Calculated properties

Crystal  Space group  System  Functional  Remark  Result
Sr2Ga2Ge  C2/m  neutral Kr interstitial, 30-atom supercell, referenced to the pure elements  HSE06  doubtful: it includes the strain energy of another functional's geometry  defect formation energy 3.5 eV
Nb3O2N  P4/mmm  -  r²SCAN  -  volume 13 Å³/atom